First-principles data

* Ge(111), with one F on each top Ge atom, etch step Br2(g) → Br (on a further Ge) + Br (on the site's own Ge), with the surface's Ge-Ge and Ge-Ge (the named bond) parted (the first reaction of Br2 near the Ge-Ge back bond of (*Ge)2GeF2; once the site has reacted with 1 F2), 1.25 nm² cell: transition-state theory on RPBE//r²SCAN+rVV10 (remark: r2SCAN+rVV10 missed its lab check on barriers; an adsorbed atom starts beneath the surface; another bond may react more easily) log10 of the rate per vacant site in s⁻¹ for barrier crossing from the gas phase, 1 Torr and 25 °C -22.0, log10 of the rate per vacant site in s⁻¹ for barrier crossing from the gas phase, 1 Torr and 250 °C -11.6, log10 of the rate per vacant site in s⁻¹ for barrier crossing from the gas phase, 1 Torr and 600 °C -6.0
* a-SiO2 (1.4 free OH nm⁻²), etch step (*O)SiF3 + H2O(g) → *OH + SiF3(OH)(g) (H2O breaking the last Si-O back bond; once the site has reacted with 2 HF), at the Si that starts bonded to F at 1.56, F at 1.57, F at 1.58 and O at 1.59 Å, whose 1.59 Å bond breaks, 1.45 nm² cell: transition-state theory on RPBE//r²SCAN+rVV10 (remark: r2SCAN+rVV10 missed its lab check on barriers; a higher saddle may lie on the way; one patch of a glass that a learned potential made; one site of one small amorphous model; the surface is metastable, as it has a lower form) base-10 logarithm of the reaction rate in s⁻¹ per unoccupied site, starting from the gaseous reactant at 1 Torr and 25 °C -17.7, base-10 logarithm of the reaction rate in s⁻¹ per unoccupied site, starting from the gaseous reactant at 1 Torr and 250 °C -9.5, base-10 logarithm of the reaction rate in s⁻¹ per unoccupied site, starting from the gaseous reactant at 1 Torr and 600 °C -5.0
* Cl/Si(100)-(2×1) with Cl-Si-Si-Cl dimers, etch step (*O)2(*SiCl)SiCl + Cl2(g) → (*O)2SiCl2 + *SiCl2 (Cl2 breaking the Si-Si dimer bond; O inserted in two of its back bonds), 1.18 nm² cell: transition-state theory on r²SCAN+rVV10 (remark: this method missed its lab check on barriers; a lower path may exist) base-10 logarithm of the reaction rate in s⁻¹ per unoccupied site, starting from the gaseous reactant at 1 Torr and 25 °C -8.3, base-10 logarithm of the reaction rate in s⁻¹ per unoccupied site, starting from the gaseous reactant at 1 Torr and 250 °C -3.7, base-10 logarithm of the reaction rate in s⁻¹ per unoccupied site, starting from the gaseous reactant at 1 Torr and 600 °C -1.1, log₁₀[k(25 °C)/s⁻¹] for reaction from the adsorbed complex -1.2, log₁₀[k(250 °C)/s⁻¹] for reaction from the adsorbed complex 4.2
* H-terminated Si0.5Ge0.5(100)-(2×1) with one H per dimer atom, etch step (*Ge)(*Si)(*SiH)Ge(OH) + H2O(g) → (*Ge)(*Si)Ge(OH)2 + *SiH2 (H2O breaking the Ge-Si dimer bond), at the Ge that starts bonded to O at 1.81, Si at 2.40, Si at 2.48 and Ge at 2.45 Å, whose 2.48 Å bond breaks, 1.22 nm² cell: transition-state theory on rev-vdW-DF2//r²SCAN+rVV10 (remark: r2SCAN+rVV10 missed its lab check on barriers; one random arrangement of the alloy) base-10 logarithm of the reaction rate in s⁻¹ per unoccupied site, starting from the gaseous reactant at 1 Torr and 25 °C -12.7, base-10 logarithm of the reaction rate in s⁻¹ per unoccupied site, starting from the gaseous reactant at 1 Torr and 250 °C -6.3, base-10 logarithm of the reaction rate in s⁻¹ per unoccupied site, starting from the gaseous reactant at 1 Torr and 600 °C -2.7, log₁₀[k(25 °C)/s⁻¹] for reaction from the adsorbed complex -9.7, log₁₀[k(250 °C)/s⁻¹] for reaction from the adsorbed complex -0.5, log₁₀[k(600 °C)/s⁻¹] for reaction from the adsorbed complex 4.4
* 3C-SiC(001)-2×1, otherwise covered with H, reaction C2H2(g) → C2H2* (addition to dangling bonds; one C atom bonds to the bare site) at a bare Si atom, a neighbouring Si bears H, 1.52 nm² cell: transition-state theory on rev-vdW-DF2//r²SCAN+rVV10 (remark: r2SCAN+rVV10 missed its lab check on barriers) log₁₀ of the rate of crossing the barrier from the gas, per free site, in s⁻¹, at p = 1 Torr and T = 1100 °C 4.1, log₁₀ of the rate of crossing the barrier from the gas, per free site, in s⁻¹, at p = 1 Torr and T = 1350 °C 4.1, log₁₀ of the rate of crossing the barrier from the gas, per free site, in s⁻¹, at p = 1 Torr and T = 1600 °C 4.2
* (0001) surface of β-Si3N4 covered with NH2 (6.0 nm⁻²) and NH (6.0 nm⁻²), reaction N-SiHCl2* + N → N-SiCl2* + NH (hydrogen abstraction by a radical; following N-H* + SiHCl3 → N-SiHCl2* + HCl; the grafted Si is bonded to one NH of the surface), 1.50 nm² cell: transition-state theory on rev-vdW-DF2//r²SCAN+rVV10 (remark: not checked against measurements) base-10 logarithm of the forward reaction rate (s⁻¹ per vacant site) for the gaseous reactant at 1 Torr and 100 °C 4.4, base-10 logarithm of the forward reaction rate (s⁻¹ per vacant site) for the gaseous reactant at 1 Torr and 200 °C 4.5, base-10 logarithm of the forward reaction rate (s⁻¹ per vacant site) for the gaseous reactant at 1 Torr and 300 °C 4.6, base-10 logarithm of the forward reaction rate (s⁻¹ per vacant site) for the gaseous reactant at 1 Torr and 400 °C 4.7, log10(kf/s⁻¹) at 100 °C starting from the adsorbed pre-reaction complex 10.2, log10(kf/s⁻¹) at 200 °C starting from the adsorbed pre-reaction complex 10.7